DFT (r2SCAN) gives F impurity at the Σ7 (321)[-111] symmetric tilt grain boundary of face-centered cubic Cu (substituting on the most compressed Cu site, one solute atom per 0.96 nm²) (remark: this method missed its lab check) a solute binding energy relative to a substitutional site in bulk Cu, negative if bound of -1.05 eV.